Computed values

r²SCAN predicts that Hf₃Fe₂Ag (P4/mmm) has a volume scaling exponent of the magnetic moment of 2.32 and an incompressibility K of 132 GPa.
r²SCAN predicts that LaZnGa (P6₃/mmc) has an electric field gradient Vzz at La of 0.21 ×10²¹ V/m², a La quadrupolar asymmetry parameter ηQ of 0.00, an absolute value of eQV_zz/h at the lanthanum nucleus of 1.05 MHz, a highest La NQR frequency of 0.224 MHz, an electric field gradient Vzz at Zn of 8.94 ×10²¹ V/m² and a Zn quadrupolar asymmetry parameter ηQ of 0.00.
r²SCAN predicts that Sc₅CoRh₄ (P4/mmm) has a density of states at the Fermi energy of 0.26 per eV per atom.
r²SCAN gives Pd₂ZnIn₂ (P3̄m1) an average Bader volume per Pd atom of 19.3 Å3, an average Bader volume per Zn atom of 13.8 Å3 and an average Bader volume per In atom of 19.9 Å3.
r2SCAN+rVV10 shifted to the HSE06 gap predicts that K₂NaIn₃Cl₆ (C2/m) has an index of refraction at 589 nm for light polarized 19° from the c-axis of 1.99, a refractive index at 589 nm for light polarized along b of 2.05 and an index of refraction at 36° to the a-axis for a wavelength of 589 nm of 2.08.
r²SCAN gives Na4O(CO3) (P1) an occupation n_2p per C atom of 1.4, a VBM-referenced center of mass of the occupied C 2p partial DOS of -7.44 eV, an occupation n_2p per O atom of 5.0 and a VBM-referenced center of mass of the occupied O 2p partial DOS of -3.37 eV.
r2SCAN+rVV10 gives Rb2AsCl5 (I4mm) an occupation n_4p per Rb atom of 6.0, a VBM-referenced center of mass of the occupied Rb 4p partial DOS of -9.18 eV, an occupation n_4s per As atom of 1.9, a VBM-referenced center of mass of the occupied As 4s partial DOS of -9.26 eV, an occupation n_4p per As atom of 2.3 and an occupation n_3p per Cl atom of 5.5.
r2SCAN+SOC predicts that Ba₂Ti₄O₉F₂ (C2/m) has a spin splitting of the valence band of 0.00 meV, a linear-in-k valence-band spin-splitting parameter of 0.00 eV Å, a conduction-band spin splitting of 0.00 meV and a spin-splitting coefficient αCB of 0.00 eV Å.
r²SCAN gives ScFeC₂ (P4/nmm) a plasma energy of 2.97 eV, an RMS Fermi velocity of 3.57 ×10⁵ m/s, a ρ·λ of 21.9 ×10⁻¹⁶ Ω m², a lowest Drude plasma frequency of 1.66 eV, a max. plasma freq. of 3.44 eV and a ρλ product along the best axis of 16.5 ×10⁻¹⁶ Ω m².
r2SCAN+rVV10 gives KGdZnS₃ (Cmcm) an E_f of -1.73 eV/atom.
r2SCAN+rVV10 gives Al2Se2BrCl (Cm) a me* along b of 0.16 m_e, an electron effective mass at 2° from the c axis of 1.3 m_e and an effective electron mass at 2° to the a* axis of 45 m_e.
r²SCAN gives TaP3 (Imm2) a shear modulus of elasticity of 100 GPa, a Young's modulus E of 243 GPa, a Poisson's ratio (μ) of 0.21, a ρ of 7.11 g/cc, an incompressibility K of 137 GPa and a universal anisotropy index A^U of 0.76.
r²SCAN predicts that Sc₅IrAg₄ (P4/mmm) has a real part of the dielectric function at 633 nm of -2.7 and an optical dielectric constant (imaginary part, 633 nm) of 7.0.
r²SCAN gives LaAg5Se4 (Immm) a total solar absorptance of an opaque surface of 71 %, a daylight transmittance of a 10 nm film of 58 %, an energy width ΔE of the hyperbolic window of 0.00 eV and an average interband dielectric loss factor ε″ over the 800–2500 nm band of 2.6.
r²SCAN gives AcCoN₃ (C2/m) a convex hull distance ΔE_hull of 0.0 meV per atom, an atomisation energy per atom of 5.09 eV/atom, a ρ of 6.49 g/cc and a formation energy with SOC of -0.567 eV/atom.
r²SCAN gives Zr₂Cu₂Sn (Cmmm) a CIELAB lightness of 77, an a* of 0.00, a b* (CIELAB color) of 1 and a metric chroma C*ab of 1.
r²SCAN predicts that W₂O₃(PO₄)₂ (Pnma) has a me* along b of 1.4 m_e, an electron effective mass me* along the a direction of 5.2 m_e and a conduction-band effective mass along c of 8.6 m_e.
r2SCAN+rVV10 shifted to the HSE06 gap predicts that C₁₅H₁₀N₂S (P1̄) has an index of refraction at 16° to the a-axis for a wavelength of 589 nm of 1.62, an index of refraction at 589 nm for light polarized 12° from the c-axis of 2.09 and a principal refractive index at 589 nm (12° from b) of 2.34.
r²SCAN gives ScPd6In5 (Cmmm) an ε″ (interband, 0.5 eV) of 63, an ε″ (interband, 0.75 eV) of 47, an ε″ (interband, 1 eV) of 26, an ε″ (interband, 1.25 eV) of 14, an ε″ (interband, 1.5 eV) of 14 and an ε″ (interband, 2 eV) of 13.
r²SCAN predicts that beta-dipotassium carbonate has a band gap pressure coefficient of 171 meV/GPa, a calculated derivative of the band gap with respect to ln V of -5.64 eV, a calculated dE_g^dir/d ln V of -5.64 eV and an incompressibility K of 33.0 GPa.
r²SCAN predicts that PdGaSb (P42/mmc) has an energy width ΔE of the hyperbolic window of 0.00 eV and an average interband dielectric loss factor ε″ over the 800–2500 nm band of 32.
r²SCAN gives Fe2CoPt (I4/mmm) a nearest-neighbour Fe–Co distance of 2.58 Å and a nearest-neighbour Fe–Pt distance of 2.58 Å.
r²SCAN gives BaAu₂Al (Pnma) a shear modulus of elasticity of 19.6 GPa, a Young's modulus E of 53.0 GPa, a Poisson's ratio (μ) of 0.35, a ρ of 9.28 g/cc, an incompressibility K of 60.1 GPa and a universal anisotropy index A^U of 0.86.
r²SCAN gives NaH₂AsO₄·H₂O (P2₁2₁2₁) an occupation n_1s per H atom of 0.4, a VBM-referenced center of mass of the occupied H 1s partial DOS of -5.86 eV, an occupation n_4s per As atom of 0.6, a VBM-referenced center of mass of the occupied As 4s partial DOS of -8.30 eV, an occupation n_4p per As atom of 1.2 and a VBM-referenced center of mass of the occupied As 4p partial DOS of -4.25 eV.